Calculated properties

Ta16V2N9 [C2/m], close pair / optB88-vdW / electronic density of states near the Fermi level (within about 0.4 eV): 0.431 states/eV per atom
Sc5RhAg4 [P4/mmm], substitutional titanium impurity at the scandium site (next to 8 Ag), 1 in 20 / r²SCAN+D3(BJ) / electronic density of states near the Fermi level (within about 0.4 eV): 0.767 states/eV per atom / spin polarization P close to the Fermi level: 3.71 % / total magnetization of the cell: 2.237 μ_B / largest local spin magnetic moment μ_spin: 1.509 μ_B
Eu2Mg4SiGe3 [Amm2] / GGA-PBEsol / electronic density of states near the Fermi level (within about 0.4 eV): 1.314 states/eV per atom / spin polarization P close to the Fermi level: 71.89 % / largest local spin magnetic moment μ_spin: 6.557 μ_B / energy relative to the composition-weighted average of EuMg2Ge2 and EuMg2Si2 in their I4/mmm forms: 1.538 meV/atom
Bi3Se3O [P6_3/m], substitutional fluorine impurity at the oxygen site, 1 in 4 / r²SCAN+D3(BJ) (remark: doubtful) / electronic density of states near the Fermi level (within about 0.4 eV): 0.374 states/eV per atom
Mg4La2IrCu [Amm2], neutral magnesium vacancy (next to 1 Cu, 2 Ir, 5 La and 4 Mg), 24-atom cell / HSE / electronic density of states near the Fermi level (within about 0.4 eV): 0.525 states/eV per atom
Ca3Mg7Ag4 [C2/m], neutral native magnesium interstitial, 42-atom cell / r²SCAN / electronic density of states near the Fermi level (within about 0.4 eV): 0.493 states/eV per atom
Nb8Zn2C4AsP [Imm2] / r²SCAN / electronic density of states near the Fermi level (within about 0.4 eV): 0.329 states/eV per atom / energy relative to the composition-weighted average of Nb4ZnC2P and Nb4ZnC2As in their P-6m2 forms: 3.595 meV/atom
Hf2Cr3Si [P6_3/mmc], substitutional yttrium impurity at the hafnium site, 25% Y / LDA / electronic density of states near the Fermi level (within about 0.4 eV): 0.948 states/eV per atom
Hf6CuZn5 [C2/m], neutral hafnium-on-zinc antisite (site 3 of 3), 24-atom cell / HSE03 / electronic density of states near the Fermi level (within about 0.4 eV): 0.766 states/eV per atom
Al5Ge [Cmmm], neutral B interstitial, 36-atom cell / HSE / electronic density of states near the Fermi level (within about 0.4 eV): 0.334 states/eV per atom
TaWMo3N5 [P3m1], substitutional titanium impurity at the tungsten site, 1 in 4 / HSE / electronic density of states near the Fermi level (within about 0.4 eV): 0.374 states/eV per atom
AuAg2Sn2 [I4mm] / LDA / electronic density of states near the Fermi level (within about 0.4 eV): 0.365 states/eV per atom
Ti4MnIr [P4/mmm] / r²SCAN / electronic density of states near the Fermi level (within about 0.4 eV): 1.020 states/eV per atom / spin polarization P close to the Fermi level: -24.30 % / largest local spin magnetic moment μ_spin: 1.625 μ_B
NbMo3Se4Te4 [P3m1] / vdW-DF-cx / electronic density of states near the Fermi level (within about 0.4 eV): 0.332 states/eV per atom
Ca2Pt3InGa4 [C222], substitutional zinc impurity at the gallium site (site 1 of 3), 1 in 12 / HSE12s / electronic density of states near the Fermi level (within about 0.4 eV): 0.373 states/eV per atom
TiRh3In2 [Cmmm] / BLYP / electronic density of states near the Fermi level (within about 0.4 eV): 0.522 states/eV per atom
L12 Fe3Ga [Pm-3m], Ge substituting for Ga, 1 in 8 / r²SCAN / electronic density of states near the Fermi level (within about 0.4 eV): 0.434 states/eV per atom / spin polarization P close to the Fermi level: -33.45 % / total magnetization of the cell: 57.87 μ_B / largest local spin magnetic moment μ_spin: 2.588 μ_B
Y2TaPt4Ge3 [C222], substitutional bismuth impurity at the germanium site (5-fold site), 1 in 9 / mBEEF / electronic density of states near the Fermi level (within about 0.4 eV): 0.502 states/eV per atom
ZrTiB [Cm] / GGA-PBEsol / electronic density of states near the Fermi level (within about 0.4 eV): 0.820 states/eV per atom / polycrystalline shear modulus in the Voigt-Reuss-Hill approximation: 76.96 GPa / Young's modulus (Voigt–Reuss–Hill average): 194.9 GPa / highest Γ-point phonon frequency of the simulation cell: 722.7 cm^-1 / energy relative to the composition-weighted average of Zr2B and Ti2B in their C2/m forms: 52.03 meV/atom / νH: 0.266
Co4NiCu [P3m1] / HISS (remark: doubtful: the run may have ended in a false, metastable or unconverged electronic or spin state) / electronic density of states near the Fermi level (within about 0.4 eV): 0.234 states/eV per atom / spin polarization P close to the Fermi level: -6.52 % / largest local spin magnetic moment μ_spin: 2.174 μ_B
Ti3B4 [C2/m], substitutional chlorine impurity at the boron site (9-fold site), 1 in 20 / GGA-PBEsol / electronic density of states near the Fermi level (within about 0.4 eV): 0.333 states/eV per atom
YTaN2 [P6_3/mmc], substitutional lutetium impurity at the yttrium site, 1 in 8 / SCAN+rVV10 / electronic density of states near the Fermi level (within about 0.4 eV): 0.034 states/eV per atom
Ta12V [R-3m] / r²SCAN / electronic density of states near the Fermi level (within about 0.4 eV): 0.840 states/eV per atom
WCo4Al [P-3m1], substitutional manganese impurity at the cobalt site (site 2 of 3), 1 in 24 / GGA-PBEsol (remark: doubtful) / electronic density of states near the Fermi level (within about 0.4 eV): 1.296 states/eV per atom / spin polarization P close to the Fermi level: -5.79 % / total magnetization of the cell: 3.998 μ_B / largest local spin magnetic moment μ_spin: 0.657 μ_B